Task: estimate the r2SCAN result for rubidium uranate (No. 65).
Answer: calculated density 4.702 g cm⁻³, mean nearest-neighbor separation 2.276 Å, a-axis lattice constant 8.525 Å, lattice constant b 11.04 Å, lattice constant c 3.548 Å and Rb-site bond length averaged over the 6 nearest neighbours 2.892 Å

Q: What does PBEsol give for CaSeO3 (P21/c)?
A: The calculated density is 3.955 g cm⁻³, the mean nearest-neighbor separation is 1.847 Å, the a-axis lattice constant is 6.365 Å, the lattice constant b is 6.771 Å, the lattice constant c is 8.093 Å and the β angle of the conventional unit cell is 126.5 degrees.